DFT results

Within hybrid DFT (HSE06), a (111)-oriented cubic ScRhZn₄ surface (F-43m) (top layer Sc, then Zn, from the bulk band edges) is found to have an E_vac − E_VBM of 3.4 eV. Within hybrid DFT (HSE06), a Si_As center in triclinic Ag₂CuAsO₄ (P1) is found to have a (0/-) CTL above the VBM of 0.68 eV and a (0/-) CTL below the CBM of 0.41 eV. triclinic K₂NaH₂IO₆·4H₂O (P-1) was studied in r²SCAN+rVV10, where its computed smallest direct band-gap energy E_g,dir equals 3.51 eV and its computed band gap with SOC equals 3.52 eV. A V_Sb center in cubic Nb₃Sb₂Te₅ (I-43m) was studied in r²SCAN with HSE06 band edges, where its emission FWHM at room temperature for electron capture in charge state +1 equals 0.16 eV.